Simulation summary

At the optB88-vdW//rev-vdW-DF2 level, the reaction Co(tmeda)Cl2* → CoCl2* + tmeda* on Co/Si-terminated CoSi(100) precovered with 10.2 H per nm² (1.56 nm² cell, tmeda: tetramethylethylenediamine) (remark: the same calculation in rev-vdW-DF2 missed its lab check on clean surfaces' barriers; the barrier may be too high, as the path starts above the reactants' lowest state; only an estimate, as no saddle converged) shows an energy barrier for the surface reaction from the adsorbed initial state of 0.85 eV and a transition-state energy referenced to the vapor-phase reactant of -0.51 eV.

At the r²SCAN+rVV10//rev-vdW-DF2 level, the H-transfer step from adsorbed COH to the Ir(100) surface, COH* → CO* + H* (remark: the same calculation in rev-vdW-DF2 missed its lab check) shows an energy barrier for the surface reaction from the adsorbed initial state of 0.91 eV.

According to RPBE//rev-vdW-DF2, the reaction SiCl4* → SiCl3* + Cl* on Si-terminated NiSi2(111) precovered with 3.5 CH3 per nm² (1.15 nm² cell) (remark: the saddle is mainly another motion than the bond's breaking; the reactant is unbound in this method, so this means little) has an energy barrier for the surface reaction from the adsorbed initial state of 1.49 eV.

At the RPBE//rev-vdW-DF2 level, the SiH3SiHSiH3–H bond-breaking step Si3H8* → SiH3SiHSiH3* + H* on Si-terminated TaSi2(10-12) with 3.9 N(CH3)2 nm⁻² preadsorbed (simulation cell of 1.53 nm² in the surface plane) (remark: an adsorbed state may be short-lived; it may split as it lands; the saddle has no imaginary mode on a rigid slab; the layer rearranges into a higher form than its reference, and a lower one may exist; the saddle is mainly another motion than the bond's breaking; the reactant is unbound in this method, so this means little) shows an energy barrier for the surface reaction from the adsorbed initial state of 1.87 eV.